Relaxed structures from a DFT study of Ga on Hf's site near the interface of amorphous HfO2 on amorphous In3GaZn2O8

They can include metastable forms and reference structures, such as a clean host or a free molecule. Learned potentials proposed many of the starting structures, and made any amorphous part.

A periodic cell (Ga21Hf79In60O320Zn40, charge +1), relaxed in HSE06:
520
Lattice="11 11 0 -11 11 0 0 0 26.6804" pbc="T T T"
O -5.859 14.342 0.088
In 1.743 20.176 0.244
O 4.356 5.868 0.323
In 1.689 9.23 0.253
O 4.255 16.742 0.348
O -5.927 10.938 0.479
O 4.931 11.072 0.574
Ga 0.827 4.057 0.749
O -7.493 8.257 0.746
O 3.455 8.315 0.715
Ga 0.955 15.196 0.744
O -0.516 16.278 0.829
O -0.499 5.381 0.934
In -1.502 12.821 0.862
In -1.352 1.806 0.958
O 0.548 13.411 1.006
O 0.395 7.773 1.104
Zn -5.944 12.741 1.129
Zn 4.958 12.915 1.145
O 0.497 18.637 1.05
O -3.971 5.291 1.444
Zn -4.096 7.365 1.425
O 7.456 9.625 1.446
Zn 6.939 7.53 1.496
O -3.617 9.665 1.489
O -3.964 16.424 1.475
O -2.152 7.35 1.563
O -2.065 18.34 1.608
In -1.43 9.396 1.78
O 0.639 10.222 1.848
In -1.375 20.393 1.777
O 0.606 2.55 1.906
In -9.106 11.889 1.91
O 0.702 21.127 1.874
O 1.938 5.042 1.953
In -6.121 9.492 1.978
In 4.751 9.541 1.968
Zn -5.261 15.091 1.976
In 3.65 6.533 2.112
In 1.715 11.994 2.088
O 1.884 15.95 2.138
In 3.687 17.5 2.146
Zn 7.188 11.408 2.204
In -2.111 16.261 2.339
In -2.101 5.264 2.379
Ga 0.716 6.431 2.373
Zn -3.795 11.402 2.362
O -1.779 11.432 2.422
O 3.418 13.179 2.447
O -4.462 13.295 2.412
Ga 0.76 17.467 2.442
O 9.225 11.389 2.486
O -7.447 13.083 2.455
O 6.371 13.266 2.542
Zn 5.94 15.128 2.462
O -1.837 3.189 2.776
O -5.606 7.598 2.781
O 5.345 7.668 2.763
O -1.68 14.235 2.792
O -7.89 10.367 2.918
O 3.018 10.436 2.944
O 2.095 7.341 3.24
Zn 3.055 3.794 3.255
O 4.64 5.003 3.325
O 2.14 18.338 3.297
O 5.741 10.707 3.501
Zn 3.072 14.777 3.48
O 4.603 16.018 3.484
O -5.256 10.705 3.576
O -0.526 6.031 3.657
In 1.468 9.209 3.672
O -0.457 16.891 3.674
In 1.531 20.242 3.716
Zn 4.191 11.838 3.809
O -0.771 9.176 3.877
Zn -6.842 11.801 3.887
Zn -3.287 13.532 3.928
O -0.735 20.058 3.884
In 0.016 3.279 3.999
Zn 7.743 13.403 3.965
O 0.649 12.528 4.074
O -3.116 5.641 4.25
In -0.041 14.684 4.157
O 0.653 1.211 4.305
O -3.031 16.643 4.277
In -1.039 11.256 4.43
In 9.906 11.082 4.532
In 5.753 6.53 4.601
O 1.855 3.968 4.726
In -5.216 6.592 4.695
In -1.77 7.433 4.671
In -1.803 18.396 4.684
O 7.237 8.098 4.819
O -3.728 8.123 4.878
O -2.987 11.732 4.901
O 7.975 11.653 4.941
O 1.867 14.967 4.95
In 6.579 9.929 5.295
In -4.354 9.967 5.341
O -7.556 12.306 5.54
O 3.458 12.382 5.456
O -1.181 3.662 5.627
O 3.817 6.877 5.631
O 1.815 9.226 5.698
O -3.941 14.128 5.675
O 7.074 14.09 5.683
O 3.839 17.936 5.701
Ga -2.895 4.645 5.842
O -9.166 9.302 5.761
O -1.235 14.726 5.766
Ga -2.946 15.695 5.919
In 2.582 5.242 6.199
In 1.527 12.351 6.182
O -6.251 9.728 6.345
O 4.673 9.734 6.259
In -9.495 12.058 6.269
In 2.632 16.331 6.348
O -4.7 16.54 6.343
O -4.687 5.503 6.368
O -0.259 11.168 6.401
O -1.117 7.98 6.545
Ga 3.327 8.442 6.469
Ga -7.644 8.501 6.544
O 10.612 10.991 6.535
O -1.121 18.899 6.56
Zn 0.306 9.245 6.915
Ga 4.204 11.422 6.876
In -3.363 12.465 6.925
Zn -5.509 14.595 6.882
Zn 5.52 14.601 6.905
Ga -6.744 11.416 6.951
In 7.596 12.404 6.953
Zn 0.299 20.14 6.998
O 7.376 10.342 7.189
O -3.522 10.401 7.197
O -2.164 5.323 7.418
O -5.423 12.584 7.398
O 5.531 12.569 7.379
O 3.822 4.266 7.489
O 1.014 5.498 7.47
O -2.242 16.33 7.533
O 0.998 16.567 7.529
O 3.846 15.261 7.555
In -0.427 3.957 7.656
In -0.444 15.028 7.753
O 0.829 2.217 7.914
Ga -1.843 7.057 7.92
O -8.276 11.262 7.929
O 2.683 11.346 7.863
O 0.851 13.326 7.92
Ga -1.88 18.067 7.977
O -1.942 2.294 8.059
O -1.923 13.311 8.087
Zn -4.621 6.054 8.184
O 2.817 8.12 8.216
Zn -4.647 17.06 8.177
O 2.818 19.111 8.262
In -0.667 11.616 8.538
In 10.285 11.565 8.574
O -3.456 7.565 8.72
O 7.504 7.575 8.751
O 0.456 9.799 8.803
O -4.678 15.086 8.807
O 6.345 15.078 8.819
O 0.465 20.752 8.873
Zn 1.474 6.732 8.95
Zn 1.461 17.748 9.041
In -3.953 9.675 9.078
In 7 9.677 9.092
O -0.589 7.02 9.27
Zn 2.144 12.94 9.347
O -0.619 18.029 9.321
Zn -5.566 12.343 9.426
Zn 5.399 12.307 9.397
Zn -8.885 12.924 9.362
In 4.287 4.469 9.541
In -8.399 9.779 9.547
In 2.613 9.801 9.483
O -5.961 10.406 9.558
O 4.957 10.382 9.569
In 4.33 15.467 9.603
In -2.976 3.339 9.739
O 9.022 10.03 9.732
O -1.954 10.058 9.722
O 7.271 12.208 9.701
O -0.972 4.226 9.773
O -5.716 6.419 9.839
O 5.256 6.416 9.832
O -3.708 12.277 9.753
In -2.999 14.365 9.775
O -0.98 15.244 9.83
O -7.026 13.455 9.879
O 3.991 13.456 9.899
O 2.645 5.666 10.239
Ga -0.5 8.814 10.23
O 2.668 16.667 10.273
Ga -0.519 19.805 10.28
O -0.592 1.186 10.523
O -0.561 12.214 10.505
O 1.315 8.074 10.665
O -8.698 11.445 10.748
O 2.313 11.446 10.716
O 1.31 19.04 10.729
Ga -1.2 5.902 10.759
Ga -1.222 16.912 10.816
In -3.981 7.06 10.987
In 6.988 7.06 10.992
In 3.77 7.182 11.131
O -4.349 9.075 11.149
O 6.608 9.078 11.148
O 1.638 2.961 11.173
O -2.986 5.268 11.157
In -2.454 11.585 11.248
In 8.503 11.569 11.247
O 1.655 13.97 11.194
O -3.011 16.269 11.18
In 3.795 18.183 11.151
O -1.833 7.665 11.307
O -1.865 18.666 11.354
O -7.416 9.152 11.519
Ga -5.826 10.138 11.523
Ga 5.127 10.126 11.544
In -0.4 3.023 11.573
O 3.54 9.14 11.563
In -0.384 14.029 11.6
O -2.503 2.696 11.748
Zn 0.763 11.386 11.835
O -2.475 13.708 11.786
Zn -10.253 11.38 11.858
In -7.446 12.917 11.919
In 3.557 12.918 11.925
O 4.036 4.067 12.1
In 2.023 4.781 12.093
O -0.133 5.224 12.15
O -0.2 9.694 12.069
O 4.054 15.076 12.1
In 2.034 15.787 12.125
O -0.21 20.682 12.102
O -5.585 11.886 12.219
O 5.411 11.876 12.221
O -0.128 16.239 12.188
O 5.399 6.747 12.548
O -5.582 6.75 12.55
In 1.33 8.334 12.756
In 1.306 19.311 12.805
Zn -2.952 4.212 12.891
Zn -2.958 15.207 12.922
O -2.934 10.704 13.021
O 8.047 10.693 13.022
In -1.872 8.798 13.069
In -1.887 19.799 13.111
O -0.18 1.524 13.156
O 2.586 6.595 13.151
O -0.168 12.508 13.158
O 2.605 17.6 13.182
Ga 4.967 5.09 13.271
Ga 4.986 16.097 13.274
O -8.388 12.008 13.561
O 2.614 12.005 13.559
O -5.794 9.861 13.668
O 5.197 9.853 13.677
O -0.292 7.492 13.834
O -4.617 15.088 13.804
O 6.397 15.086 13.795
O 1.233 3.937 13.942
O -0.31 18.486 13.883
Zn 5.863 8.046 13.984
Zn -5.118 8.06 13.979
O 1.232 14.934 13.964
O -3.259 7.75 14.093
O 7.723 7.751 14.124
Hf -4.634 11.417 14.208
Hf 6.36 11.407 14.211
Zn -7.624 10.372 14.331
Zn 3.368 10.367 14.333
O -1.801 4.598 14.404
Hf -0.027 5.586 14.359
O -1.815 15.61 14.437
Hf -0.031 16.574 14.395
O 2.229 8.768 14.646
Hf 1.195 2.043 14.68
O -8.767 8.768 14.664
Zn -1.21 11.735 14.7
Zn 9.791 11.747 14.702
Hf 1.191 13.026 14.693
O 4.317 5.302 15.007
O 4.325 16.299 15.007
O -5.787 12.924 15.099
O 5.214 12.92 15.095
Hf 3.127 7.001 15.338
O -10.507 10.958 15.39
O 0.499 10.962 15.402
O -2.921 11.448 15.393
O 8.08 11.444 15.386
Hf 3.143 17.995 15.351
Zn -2.707 6.724 15.566
Zn -2.711 17.707 15.579
O -0.553 2.449 15.662
O -6.101 7.979 15.668
O 4.889 7.973 15.678
O -0.559 13.448 15.665
O 1.483 5.913 15.812
Hf -5.18 14.893 15.778
Hf 5.833 14.89 15.768
O 1.488 16.922 15.84
O -0.99 5.955 16.243
O -5.131 10.768 16.186
O 5.872 10.762 16.191
O -8.536 13.379 16.231
O 2.467 13.375 16.235
O -7.88 10.721 16.288
O 3.126 10.716 16.294
O -0.991 16.946 16.281
Hf -1.743 3.875 16.427
O -4.032 5.442 16.38
O -3.515 13.801 16.399
O 7.493 13.802 16.384
O -4.035 16.434 16.4
Hf -1.748 14.864 16.458
Hf -9.629 9.747 16.669
Hf 1.377 9.74 16.68
Hf 4.35 12.21 16.847
Hf -6.653 12.21 16.85
O -3.355 7.933 17.067
O 7.641 7.926 17.078
Hf -5.182 8.937 17.2
Hf 5.814 8.926 17.203
O 2.482 7.824 17.258
Hf -3.213 11.913 17.322
Hf 7.79 11.912 17.313
O -6.335 14.386 17.348
O 4.684 14.385 17.34
O 2.509 18.832 17.285
O -0.199 8.291 17.384
O -0.195 19.288 17.388
O 0.141 4.117 17.595
Hf 0.652 6.417 17.639
O 0.136 15.101 17.616
O -1.524 10.686 17.674
O 9.475 10.682 17.669
Hf 0.648 17.416 17.663
Hf 2.018 3.314 17.912
Hf 2.012 14.307 17.918
O -2.36 4.657 18.216
O -2.365 15.638 18.248
O -1.754 2.074 18.251
Hf -3.912 6.025 18.345
Hf -1.953 8.81 18.341
O -5.056 12.269 18.332
O 5.951 12.265 18.33
O -1.751 13.07 18.271
Hf -1.957 19.807 18.343
O -5.691 7.39 18.422
O 5.316 7.384 18.442
Hf -3.915 17.011 18.361
O -6.504 9.896 18.521
O 4.502 9.885 18.533
O -3.777 10.023 18.522
O 7.226 10.019 18.523
O -9.713 10.675 18.474
O 1.295 10.678 18.483
O 2.186 5.181 18.715
O -7.639 12.887 18.685
O 3.37 12.886 18.681
O 2.185 16.168 18.726
O 0.893 2.138 19.126
Hf -0.515 0.568 19.23
Hf -0.509 11.559 19.243
O 0.906 13.139 19.151
O -5.018 15.799 19.341
O 5.982 15.82 19.334
Hf -0.943 3.676 19.428
Hf -7.397 8.145 19.351
Hf 3.638 8.139 19.409
Hf 5.254 14.001 19.437
O -0.306 5.88 19.507
O -2.644 7.189 19.5
Hf -5.76 13.988 19.46
Hf -0.946 14.658 19.464
O -0.309 16.844 19.526
O -2.631 18.177 19.5
O 1.484 18.702 19.736
O 1.52 7.722 19.756
O -0.974 9.493 19.997
Hf -5.106 10.697 20.03
Hf 5.901 10.697 20.025
O -0.992 20.49 20.009
Hf -8.501 11.672 20.091
Hf 2.503 11.683 20.095
O -4.183 13.43 20.529
O 6.821 13.445 20.527
Hf 1.532 5.78 20.637
Hf 1.533 16.77 20.641
O -1.169 1.942 20.71
O -2.279 4.492 20.731
O 3.627 6.554 20.68
O -8.284 9.698 20.72
O 2.727 9.719 20.749
O -6.49 12.031 20.734
O 4.519 12.029 20.733
O -1.141 12.921 20.735
O 3.617 17.582 20.652
O -2.277 15.485 20.769
O -5.922 9.027 20.898
O 5.079 9.032 20.916
O 0.486 3.993 21.036
O -10.357 11.184 21.002
O 0.654 11.185 21.018
Hf -1.695 6.33 21.136
O 4.29 14.68 21.125
O 0.475 14.982 21.107
Hf -1.687 17.328 21.136
Hf 0.719 9.071 21.186
O -6.688 14.685 21.185
Hf 0.714 20.071 21.18
O -3.681 10.627 21.383
O 7.337 10.653 21.372
O -8.701 12.927 21.719
O 2.314 12.929 21.739
O 0.107 6.976 21.885
O 0.111 17.966 21.882
Hf -3.559 14.512 22.013
Hf 7.509 14.476 22.009
Hf 0.319 2.149 22.077
O -2.968 7.572 22.103
Hf 0.338 13.12 22.116
O -2.929 18.616 22.087
Hf 4.404 16.486 22.185
Hf 4.37 5.485 22.266
O -4.591 5.178 22.396
O -4.608 16.251 22.373
O 2.243 5.617 22.549
O 2.273 16.618 22.532
Hf -7.086 9.097 22.574
Hf 3.899 9.157 22.597
Hf -2.795 9.491 22.643
Hf 8.246 9.538 22.632
Hf 4.18 13.144 22.64
Hf -6.859 13.138 22.667
O 1.966 8.548 22.819
O -0.774 9.401 22.769
O 1.974 19.528 22.798
O -0.742 20.403 22.799
O -2.159 5.333 23.086
O -6.836 10.998 23.106
O 4.21 11.054 23.14
O -2.177 16.357 23.137
O -2.097 2.595 23.299
O -6.151 7.342 23.263
O 4.796 7.396 23.271
O -4.836 13.348 23.284
O 6.21 13.338 23.278
O -2.186 13.661 23.275
O 4.061 15.042 23.592
O 0.617 0.674 23.723
O 0.751 11.619 23.738
O -6.96 15.031 23.685
O 0.42 3.244 23.822
Hf -3.764 6.567 23.802
Hf 1.339 6.86 23.823
Hf -3.76 17.63 23.758
Hf 1.336 17.845 23.805
O 0.347 14.14 23.949
O 7.268 8.688 24.207
O -2.374 10.884 24.184
Ga -1.118 15.259 24.206
O -3.711 8.625 24.261
O 8.642 10.896 24.26
Hf -1.29 4.207 24.562
Hf -0.467 10.259 24.633
Hf -3.441 12.634 24.607
O -7.774 12.797 24.586
O 3.277 12.869 24.631
Hf 7.548 12.683 24.688
Hf -0.454 21.236 24.688
O -7.262 9.153 24.843
O 3.729 9.216 24.834
O -0.137 16.863 24.824
O -0.078 5.909 24.915
O -4.869 11.151 24.873
O -5.275 5.756 25.034
O 5.714 5.816 24.961
O 6.151 11.176 24.992
O 2.812 17.316 25.021
O 2.806 6.315 25.053
O 0.564 8.508 25.228
Hf -6.878 11.068 25.234
O 0.603 19.464 25.223
Hf 1.178 1.909 25.252
Hf 4.138 11.114 25.282
Hf 1.272 12.822 25.339
O -2.967 3.481 25.505
O -2.603 6.227 25.487
Hf 3.868 15.336 25.543
O -2.714 17.454 25.535
Hf -6.52 7.369 25.615
Hf 4.482 7.437 25.579
O -3.265 14.468 25.632
Hf 3.859 4.39 25.652
O -1.84 14.433 25.852
Hf 7.353 9.849 26.032
O -0.362 11.742 26.009
Hf -3.729 9.872 26.071
O 2.026 14.711 26.054
O -0.133 0.572 26.193
O -0.41 3.116 26.216
O -1.71 9.166 26.221
O -1.646 20.13 26.215
O 2.151 3.536 26.25
Zn -4.238 4.66 26.326
Zn -4.07 16.122 26.293
Hf -0.958 18.045 26.321
Hf -0.994 7.114 26.358
O 2.287 11.235 26.405
O 5.23 14.199 26.447
O 6.047 8.328 26.527
O -8.607 11.238 26.51
O -4.936 8.25 26.551
O -3.124 11.917 26.57
O 7.959 11.933 26.66
